DFT results

According to RPBE-D3//r2SCAN+rVV10, the HCOOH + clean bixbyite In2O3(111) system (coverage 0.56 per nm², reacted: split into CHO2 (on In) and H (on O), 1 O-H bond opened) (remark: other products may be lower) has an energy of reactive adsorption from the gas phase, negative for exothermic adsorption of -2.02 eV.

At the r2SCAN+rVV10 level, ZnEt2 adsorbed on hydroxylated rutile SnO2(110), with 4.7 terminal OH and 4.7 bridging OH per nm² (coverage 0.78 per nm², reacted: split into ZnC2H5 (on O) and C2H5 (on O), 1 Zn-C bond opened) (remark: not checked against measurements; electrons probably enter the slab's conduction band, so it's sensitive to the cell and method; depends on the slab's thickness; other products may be lower) shows an energy of reactive adsorption from the gas phase, negative for exothermic adsorption of -1.04 eV.

At the RPBE-D3//r2SCAN+rVV10 level, ZnEt2 adsorbed on bare anatase TiO2(001) (coverage 0.78 per nm², reacted: split into ZnC2H5 (on O and Ti) and C2H5 (on Ti), 1 Zn-C bond opened) (remark: not checked against measurements; the real surface's reconstruction is left out; the surface is metastable, as it has a lower form; other products may be lower) shows an energy of reactive adsorption from the gas phase, negative for exothermic adsorption of -1.49 eV.